## CuSeO4 (space group C2/c), Te substituting for Se, 1 in 6
r2SCAN+D3(BJ)-ATM results
energy of substitution: -0.19 eV

## Ag5Cu3 (space group P4mm), cadmium at the copper position (site 1 of 3), 1 of 12 replaced
PET-OMat-S (machine-learned potential) results
energy of substitution: -0.08 eV

## RbICl6 (space group C2/m), bromine at the chlorine position (site 1 of 2), 1 of 24 replaced
DFT-LDA results
remark: doubtful: it includes the strain energy of another functional's geometry
energy of substitution: 0.05 eV

## HfZr2CN2 (space group I4/mmm), silicon at the carbon position, 1 of 5 replaced
DFT (r2SCAN) results
energy of substitution: 3.89 eV

## Al3PAsSb (space group C2221), tin at the aluminum position (next to 2 P and 2 Sb), 1 of 12 replaced
r2SCAN+rVV10 results
remark: doubtful: it includes the strain energy of another functional's geometry
energy of substitution: 1.72 eV

## Mo2Sb3 (space group C2/m), Sn substituting for Sb (site 3 of 3), 1 in 18
optB88-vdW results
remark: doubtful: it includes the strain energy of another functional's geometry
energy of substitution: -0.02 eV

## La2MnIr3Si4 (space group C222), Al substituting for Si (site 3 of 3), 1 in 12
DFT (r2SCAN) results
remark: doubtful: it includes the strain energy of another functional's geometry
energy of substitution: 0.68 eV

## Rb2Mo3As3 (space group P-6m2), cesium at the rubidium position (site 1 of 2), 1 of 8 replaced
r2SCAN+D3(BJ)-ATM results
energy of substitution: -0.09 eV

## Ag2AlTe3 (space group Cc), antimony at the tellurium position (site 3 of 3), 1 of 18 replaced
DFT (PBEsol) results
remark: doubtful: the cells may differ in a second way, such as a distortion that only some of them made, so their differences needn't come from the stated change
energy of substitution: 0.64 eV

## Mg2Ir5CuB2 (space group P4/mbm), platinum at the iridium position (4-fold site), 1 of 20 replaced
SevenNet-0 (machine-learned potential) results
energy of substitution: -0.10 eV

## ordered In0.25Ga0.75P0.5Sb0.5 (space group P-4m2), silicon at the gallium position (next to 4 Sb), 1 of 12 replaced
SevenNet-0 (machine-learned potential) results
energy of substitution: 0.74 eV

## Sn2Ge3Si7 (space group Pm), gallium at the germanium position (site 2 of 3), 1 of 6 replaced
PET-OMAD-S (machine-learned potential) results
energy of substitution: 0.06 eV

## A15 Ti3Ir (space group Pm-3n), copper at the titanium position, 1 of 24 replaced
r2SCAN+SOC results
energy of substitution: 0.54 eV

## CaCuO2 (space group P4/mmm), S substituting for O, 1 in 16
DFT (r2SCAN) results
energy of substitution: 3.14 eV

## Rb3FeO3 (space group C2/m), cadmium at the iron position, 1 of 4 replaced
DFT (r2SCAN) results
energy of substitution: 2.35 eV

## Ni3Ge2 (space group P2/c), arsenic at the germanium position (6-fold site), 1 of 12 replaced
r2SCAN+rVV10 results
energy of substitution: 0.25 eV

## MoAl5 (space group R-3c), bismuth at the molybdenum position, 1 of 8 replaced
hybrid DFT (HSE06) results
energy of substitution: 5.50 eV

## LaScAl4 (space group F-43m), zirconium at the scandium position, 1 of 4 replaced
DFT (PBEsol) results
energy of substitution: 0.05 eV

## ScCu2Si (space group Cmcm), tin at the silicon position, 1 of 8 replaced
hybrid DFT (HSE06) results
remark: doubtful: it includes the strain energy of another functional's geometry
energy of substitution: 0.69 eV

## δ-Pd2Al3, beryllium at the palladium position, 1 of 18 replaced
MACE-MPA-0 (machine-learned potential) results
energy of substitution: 2.12 eV

## ScGeSb3Te7 (space group P3m1), bismuth at the tellurium position (site 6 of 7), 1 of 28 replaced
rVV10 results
energy of substitution: 0.93 eV

## Co3NiAs3S5 (space group R3), zinc at the cobalt position, 1 of 6 replaced
DFT (PBEsol) results
energy of substitution: 1.12 eV

## Y4PtIn3 (space group P4/mmm), Au substituting for Pt, 1 in 4
hybrid DFT (HSE06) results
remark: doubtful
energy of substitution: 0.78 eV

## Ba2AgZn4Al3 (space group P-4m2), Pb substituting for Ag, 1 in 4
SOGGA11 results
remark: doubtful: it includes the strain energy of another functional's geometry
energy of substitution: -0.53 eV